Formula; Symmetry; Case; Theory; Remark; Work function [eV]; observed
Co; P63/mmc; (10-12) surface, unreconstructed, terrace ending in a close pair of planes, vicinal to (10-11), lowest-energy edge termination in PBEsol, whose least coordinated atom is Co with 7 neighbours; RPBE on rescaled PBEsol geometries; not checked against measurements; 4.27; Co (phase not stated): work function = 5 eV (clean surface in vacuum)